DFT results

Q: What does ωB97M-V/C-PCM//B3LYP-D4 with no outer waters and a literature proton hydration energy give for the acid dissociation [Sn(C3H4N2)(H2O)3]²⁺ ⇌ [Sn(C3H4N2)(OH)(H2O)2]⁺ + H⁺ in water (ligand, in any protonation state: pyrazole) (remark: the same calculation in ωB97M-V/SMD missed its lab check)?
A: The pKa at 25 °C is -7.9.

Q: What does r²SCAN-D4/SMD//B3LYP-D4 with no outer waters and a literature proton hydration energy give for the acid dissociation [In(CH3N5)(OH)(H2O)4]²⁺ ⇌ [In(CH3N5)(OH)2(H2O)3]⁺ + H⁺ in water (ligand, in any protonation state: 5-aminotetrazolate) (remark: the same calculation in ωB97M-V/SMD missed its lab check; the method's mean absolute error on like measurements is 4.0 log units)?
A: The pKa at 25 °C is 3.8.

Task: estimate the r²SCAN-D4/SMD//B3LYP-D4 with 12 explicit outer waters result for the acid dissociation [Cu(C3H3O4)(H2O)4]⁺(aq) ⇌ [Cu(C3H2O4)(H2O)3](aq) + H2O + H⁺(aq) (ligand, in any protonation state: malonate) (remark: the same calculation in ωB97M-V/SMD missed its lab check; the method's mean absolute error on like measurements is 2.6 log units).
Answer: pKa at 25 °C -2.6

Task: estimate the r²SCAN-D4/SMD//B3LYP-D4 with no outer waters and a literature proton hydration energy result for the dissociation HNO3 ⇌ NO3⁻ + H⁺ in water (ligand, in any protonation state: nitrate) (remark: the same calculation in ωB97M-V/SMD missed its lab check; the method's mean absolute error on like measurements is 3.4 log units).
Answer: pKa at 25 °C -3.4

Q: What does r²SCAN-D4/SMD//B3LYP-D4 with 12 explicit outer waters give for H⁺ release on reaction of aqueous [GeF(OH)4]⁻ with H2O to form [GeF(OH)5]²⁻ (remark: the same calculation in ωB97M-V/SMD missed its lab check; the method's mean absolute error on like measurements is 2.6 log units)?
A: The pKa at 25 °C is 8.6.

Q: What does r²SCAN-D4/SMD//B3LYP-D4 with no outer waters and a literature proton hydration energy give for the solution-phase equilibrium [Ca(NH3)(H2O)7]²⁺ ⇌ [Ca(NH3)(OH)(H2O)4]⁺ + H⁺ + 2 H2O (solvent: water) (remark: the same calculation in ωB97M-V/SMD missed its lab check; the method's mean absolute error on like measurements is 4.0 log units)?
A: The pKa at 25 °C is 14.9.

Task: estimate the r²SCAN-D4/SMD//B3LYP-D4 with no outer waters and a literature proton hydration energy result for H⁺ release from [In(C2H7NO)(H2O)4]³⁺ to form [In(C2H7NO)(OH)(H2O)3]²⁺ in aqueous solution (ligand, in any protonation state: ethanolamine) (remark: the same calculation in ωB97M-V/SMD missed its lab check; the method's mean absolute error on like measurements is 4.0 log units).
Answer: pKa at 25 °C -0.1

Q: What does PBE0-D3(BJ)/SMD//B3LYP-D4 with no outer waters and a literature proton hydration energy give for the aqueous equilibrium [Ti(C6H5O7)(OH)(H2O)2] ⇌ [Ti(C6H5O7)(OH)2(H2O)]⁻ + H⁺ (ligand, in any protonation state: citrate) (remark: the same calculation in ωB97M-V/SMD missed its lab check; the method's mean absolute error on like measurements is 4.1 log units)?
A: The pKa at 25 °C is 1.3.

Task: estimate the ωB97M-V/SMD//B3LYP-D4 with no outer waters and a literature proton hydration energy result for H⁺ release from aqueous [WO2(OH)(H2O)3]⁺ to form dissolved [WO2(OH)2(H2O)2] (remark: this method missed its lab check; the method's mean absolute error on like measurements is 4.1 log units).
Answer: pKa at 25 °C -7.0 and standard Gibbs energy of reaction at 25 °C -39.9 kJ/mol

Q: What does ωB97M-V/SMD//B3LYP-D4 with no outer waters and a literature proton hydration energy give for H⁺ release on reaction of aqueous [TiO(OH)3]⁻ with H2O to form [TiO(OH)4]²⁻ (remark: this method missed its lab check; the method's mean absolute error on like measurements is 4.1 log units)?
A: The pKa at 25 °C is 17.8 and the standard Gibbs energy of reaction at 25 °C is 101.7 kJ/mol.

Q: What does PBE0-D3(BJ)/SMD//B3LYP-D4 with 12 explicit outer waters give for the dissociation equilibrium [Zn(C3H4N2)(H2O)5]²⁺ ⇄ H⁺ + [Zn(C3H4N2)(OH)(H2O)3]⁺ + H2O in aqueous medium (ligand, in any protonation state: imidazole) (remark: the same calculation in ωB97M-V/SMD missed its lab check; the method's mean absolute error on like measurements is 2.2 log units)?
A: The pKa at 25 °C is 4.1.

Task: estimate the r²SCAN-D4/SMD//B3LYP-D4 with 12 explicit outer waters result for H⁺ release from aqueous [BaF(H2O)7]⁺ to form dissolved [BaF(OH)(H2O)6] (remark: the same calculation in ωB97M-V/SMD missed its lab check; the method's mean absolute error on like measurements is 2.6 log units).
Answer: pKa at 25 °C 12.3

Q: What does r²SCAN-D4/SMD//B3LYP-D4 with 12 explicit outer waters give for the acid dissociation [La(HO2)(H2O)7]²⁺ ⇌ [La(HO2)(OH)(H2O)6]⁺ + H⁺ in water (ligand, in any protonation state: peroxide) (remark: the same calculation in ωB97M-V/SMD missed its lab check; the method's mean absolute error on like measurements is 2.6 log units)?
A: The pKa at 25 °C is 6.9.

Q: What does ωB97M-V/SMD//B3LYP-D4 with 12 explicit outer waters give for the acid dissociation [Ru(C3H3O4)(H2O)4]²⁺ ⇌ [Ru(C3H2O4)(H2O)4]⁺ + H⁺ in water (ligand, in any protonation state: malonate) (remark: this method missed its lab check; the method's mean absolute error on like measurements is 1.6 log units)?
A: The pKa at 25 °C is -3.3 and the standard Gibbs energy of reaction at 25 °C is -18.6 kJ/mol.

Q: What does PBE0-D3(BJ)/SMD//B3LYP-D4 with 12 explicit outer waters give for the aqueous equilibrium [Zr(H2O)8]⁴⁺ ⇌ [Zr(OH)(H2O)6]³⁺ + H2O + H⁺ (remark: the same calculation in ωB97M-V/SMD missed its lab check; the method's mean absolute error on like measurements is 2.2 log units; a structure keeps a stray imaginary mode)?
A: The pKa at 25 °C is -4.3.

Q: What does r²SCAN-D4/SMD//B3LYP-D4 with no outer waters and a literature proton hydration energy give for H⁺ release from [Ce(H2O)8]³⁺ to form [Ce(OH)(H2O)7]²⁺ in aqueous solution (remark: the same calculation in ωB97M-V/SMD missed its lab check; the method's mean absolute error on like measurements is 4.0 log units; Ce's f orbital was held fixed, which can move it by several kJ/mol)?
A: The pKa at 25 °C is 7.4.